Calculated properties

compound  symmetry  functional  volume [Å³/atom]
ZrNb  Fd-3m  r²SCAN  20.1